Calculated properties

transition-state theory on HSE06-D3(BJ)//r2SCAN+rVV10 predicts that the reaction [C6H6N]* + Ru(tmm)(CO)3 → [C6H6N]Ru(tmm)(CO)2* + CO (Ru(tmm)(CO)3 = tricarbonyl(trimethylenemethane)ruthenium) at a full inhibitor layer of aniline (bound by aniline → C6H6N* + H*; 1.4 per nm²) on a-SiO$_{2}$ in the dried state (surface concentration of free OH: 1.4/nm²) with Si sites that are strained and exposed (surface cell area 1.45 nm², p = 10 Pa) (remark: not checked against measurements; an unconfirmed saddle; one patch of a glass that a learned potential made; the slab has a lower form; with estimated vibrations) has a log10 of the net rate per site in s⁻¹, ignoring competing reactions (150 °C) of -15.1, a log10 of the net rate per site in s⁻¹, ignoring competing reactions (250 °C) of -12.4 and a log10 of the net rate per site in s⁻¹, ignoring competing reactions (350 °C) of -10.6.
transition-state theory on HSE06-D3(BJ)//r2SCAN+rVV10 gives the reaction N-H* + Hf(NMe2)4 → N-Hf(NMe2)3* + HNMe2 (Hf(NMe2)4 = tetrakis(dimethylamido)hafnium) at a full inhibitor layer of pivalic acid (bound by tBuCOOH + NH2* → C5H9O2* + NH3; 3.4 per nm²) on a-Si$_{3}$N$_{4}$ surface bearing 4.3 NH$_{2}$ groups and 4.3 NH groups per nm² (surface cell area 1.16 nm², p = 10 Pa) (remark: not checked against measurements; from a constrained structure, not a true saddle; its edge-sharing tetrahedra may be unusually reactive; one patch of a glass that a learned potential made; the final products' energy is unknown; the slab has a lower form; with estimated vibrations) a log10 of the net rate per site in s⁻¹, ignoring competing reactions (150 °C) of -112.7, a log10 of the net rate per site in s⁻¹, ignoring competing reactions (250 °C) of -92.5 and a log10 of the net rate per site in s⁻¹, ignoring competing reactions (350 °C) of -78.7.